Simulation summary

Formula  Space group  Theory  Result
BaYCuTe2Se  Cmcm, no. 63  r2SCAN+rVV10  band centre from the valence band top (filled shells, Te 5s) -10.79 eV; electrons per atom (filled shells, Te 5p) 4.9; band centre from the valence band top (filled shells, Te 5p) -2.36 eV; electrons per atom (filled shells, Se 4p) 5.0; band centre from the valence band top (filled shells, Se 4p) -3.24 eV
K2MgSnBr6  P21/c, no. 14  r2SCAN+rVV10  band centre from the valence band top (filled shells, Br 4p) -1.99 eV
BaPbSn2Cl8  P-1, no. 2  r2SCAN+rVV10  band centre from the valence band top (filled shells, Sn 5s) -4.17 eV; electrons per atom (filled shells, Sn 5p) 1.4; electrons per atom (filled shells, Cl 3p) 5.5; band centre from the valence band top (filled shells, Cl 3p) -2.20 eV
CsSbCl4  C2/m, no. 12  r2SCAN+rVV10  band centre from the valence band top (filled shells, Cl 3p) -1.95 eV
CaPb5Te6  C2/m, no. 12  r2SCAN+rVV10  band centre from the valence band top (filled shells, Te 5p) -1.88 eV
CsTl2HgCl5  I4/mcm  r2SCAN+rVV10  band centre from the valence band top (filled shells, Hg 5d) -6.14 eV; electrons per atom (filled shells, Cl 3p) 5.6; band centre from the valence band top (filled shells, Cl 3p) -1.96 eV
LaMg3Sb3  R-3  r2SCAN+rVV10  band centre from the valence band top (filled shells, Sb 5p) -1.91 eV
KLuSe2  R-3m, no. 166  r2SCAN+rVV10  band centre from the valence band top (filled shells, Se 4p) -1.79 eV
Tl2PtBr4Cl2  C2/m  r2SCAN+rVV10  band centre from the valence band top (filled shells, Br 4p) -1.75 eV; electrons per atom (filled shells, Cl 3p) 5.4; band centre from the valence band top (filled shells, Cl 3p) -2.13 eV
GaGeS  R-3m, no. 166  r2SCAN+rVV10  band centre from the valence band top (filled shells, Ge 4p) -3.67 eV; electrons per atom (filled shells, S 3p) 4.5; band centre from the valence band top (filled shells, S 3p) -4.23 eV
PbCPH6Br3  Pm, no. 6  r2SCAN+rVV10  band centre from the valence band top (filled shells, H 1s) -6.47 eV; electrons per atom (filled shells, Br 4p) 5.5; band centre from the valence band top (filled shells, Br 4p) -2.00 eV
Hg2Tl6SeS2  C2/m  r2SCAN+rVV10  band centre from the valence band top (filled shells, Se 4p) -2.43 eV; electrons per atom (filled shells, S 3p) 4.6; band centre from the valence band top (filled shells, S 3p) -2.63 eV
Ag2BiSbS4  Imma, no. 74  r²SCAN  band centre from the valence band top (filled shells, Sb 5s) -8.58 eV; electrons per atom (filled shells, Sb 5p) 2.3; electrons per atom (filled shells, S 3p) 4.7; band centre from the valence band top (filled shells, S 3p) -3.44 eV
BiIrI6  C2  r2SCAN+rVV10  band centre from the valence band top (filled shells, I 5p) -2.31 eV
CdSnSBr2  Cmcm, no. 63  r2SCAN+rVV10  band centre from the valence band top (filled shells, S 3p) -2.37 eV; electrons per atom (filled shells, Br 4p) 5.5; band centre from the valence band top (filled shells, Br 4p) -2.45 eV
CuAl3As2Se2  P-4m2, no. 115  r²SCAN  band centre from the valence band top (filled shells, As 4p) -3.33 eV; electrons per atom (filled shells, Se 4p) 4.7; band centre from the valence band top (filled shells, Se 4p) -3.80 eV
CsHg2AlSe4  I222, no. 23  r2SCAN+rVV10  band centre from the valence band top (filled shells, Se 4p) -1.56 eV
Na2BeGeTe4  I-4, no. 82  r2SCAN+rVV10  band centre from the valence band top (filled shells, Te 5p) -2.00 eV
Rb2AgPSe4  P-1, no. 2  r2SCAN+rVV10  band centre from the valence band top (filled shells, Se 4p) -2.11 eV
HfTeSe  C2/m  r2SCAN+rVV10  band centre from the valence band top (filled shells, Se 4p) -3.52 eV
PaTiCl6  C2/m  r2SCAN+U+rVV10  band centre from the valence band top (filled shells, Cl 3p) -4.30 eV
Rb2LiInAs2  Ibam, no. 72  r2SCAN+rVV10  band centre from the valence band top (filled shells, As 4s) -9.67 eV; electrons per atom (filled shells, As 4p) 4.3; band centre from the valence band top (filled shells, As 4p) -1.50 eV
Rb3Sr2PaSe6  C2/m, no. 12  r2SCAN+rVV10  band centre from the valence band top (filled shells, Se 4p) -1.01 eV
Ag2MgSnSe4  I-42m, no. 121  r2SCAN+rVV10  band centre from the valence band top (filled shells, Se 4p) -2.85 eV
Cs2LiInSb2  Ibam, no. 72  r2SCAN+rVV10  band centre from the valence band top (filled shells, Sb 5s) -8.39 eV; electrons per atom (filled shells, Sb 5p) 4.2; band centre from the valence band top (filled shells, Sb 5p) -1.46 eV
Cs3SrGe2Cl9  P-3m1  r2SCAN+rVV10  band centre from the valence band top (filled shells, Cl 3p) -3.02 eV
Ba2GeSe5  P21/c, no. 14  r2SCAN+rVV10  band centre from the valence band top (filled shells, Se 4p) -1.92 eV
Sr3GeTe4  Pmn21, no. 31  r2SCAN+rVV10  band centre from the valence band top (filled shells, Te 5p) -1.44 eV
K4FeP2S8  P-1, no. 2  r2SCAN+rVV10  band centre from the valence band top (filled shells, S 3p) -2.96 eV
KCrP2S7  C2, no. 5  r²SCAN  band centre from the valence band top (filled shells, S 3p) -2.51 eV
BaCuAlP2  Cmme, no. 67  r²SCAN  band centre from the valence band top (filled shells, P 3p) -2.64 eV
CuInGeSe4  I-4, no. 82  r2SCAN+rVV10  band centre from the valence band top (filled shells, Ge 4s) -9.75 eV; electrons per atom (filled shells, Ge 4p) 2.2; electrons per atom (filled shells, Se 4p) 4.5; band centre from the valence band top (filled shells, Se 4p) -3.04 eV